First-principles data

| Crystal | System | Functional | Remark | Result |
|---|---|---|---|---|
| free-standing HfO₂(111) (rhombohedral R3 parent phase, thickness of 2 cation layers) | planes indexed in a 5.1 Å × 5.1 Å × 5.1 Å cell, no surface passivation, +/− faces refer to the polarization as cleaved | r²SCAN on r²SCAN+rVV10 geometries | not checked against measurements | bulk energy of the parent phase with respect to monoclinic P21/c bulk 203.7 meV per cation |
| glassy Al₂O₃ | reaction Al-O + H2 → Al-H + H-O of one molecule with one Al-O bond, at the bond site of the lowest-energy saddle point identified | r²SCAN on r²SCAN+rVV10 geometries | barely checked against measurements; a learned potential made the glass; probably about 0.2 eV too low, to judge by coupled cluster on molecules; the search is unsure in glasses with a metal | activation energy E_a from the lowest-energy pre-reaction state at the bond 0.29 eV |
| the gas-phase ion-pair formation e⁻ + HCOOMe → CH3OCO⁺ + H⁻ + e⁻ | parent molecule: methyl formate | B2GP-PLYP-D3(BJ)//ωB97X-D3(BJ) | not checked against measurements | 0 K thermochemical limit for the reaction 10.92 eV |
| loss of PH₃ from SiH₂(PH₃) to give SiH₂ in the gas phase | - | CCSD(T)//ωB97X-D3(BJ) | not checked against measurements | bond dissociation energy D_0 0.94 eV |